Simulation summary

Formula, Symmetry, Theory, Remark, Energy of mixing from Na3BrI2 and Li3BrI2 in the I4/mmm structure [meV/atom]
NaLi2BrI2, "I4/mmm, #139", AM05, doubtful: it includes the strain energy of another functional's geometry, 6.295
NaLi5Br2I4, Cmmm, GGA-PBEsol, doubtful: the cell and its end members may not have kept one structure, 3.969